formula; space group; case; functional; remark; result
Na2Ga2S3Se; R3m, rhombohedral; -; r2SCAN meta-GGA; -; DOS within ~0.2 eV of E_F 0.682 states/eV per atom
intermetallic SrCaZn2Sn2; P3m1, trigonal; -; HSE12s; doubtful: it relaxed to a cell whose proportions differ from the given one's by over 8%; DOS within ~0.2 eV of E_F 0.098 states/eV per atom
intermetallic PdAuZn; Cm, monoclinic; -2.25% biaxial strain in (001), no Poisson relaxation; HSEsol; -; "DOS within ~0.2 eV of E_F 0.180 states/eV per atom; strain energy per atom 18.95 meV per atom; mean biaxial stress (tension positive) -9.597 GPa"
TiV3C2N2; I4/mmm; on the lattice of TiNb3C2N2; HSE12s; -; DOS within ~0.2 eV of E_F 0.486 states/eV per atom